{"formula": "W2C", "sg": "P-31m", "case": "N at a vacancy trap on the W sublattice, N next to 5 W and 2 C", "xc": "r2SCAN+rVV10 on rescaled r2SCAN geometries", "remark": "not checked against measurements; the lowest interstitial has a host atom off its site, which may take a high barrier to reach; in the undisturbed crystal it would dissolve less, bind to vacancies more strongly and perhaps move faster", "interstitial N–vacancy binding energy without zero-point correction (positive = attractive) [eV]": 0.96, "energy released when the vacancy captures an interstitial N atom (positive if exothermic, with r²SCAN zero-point correction) [eV]": 0.96}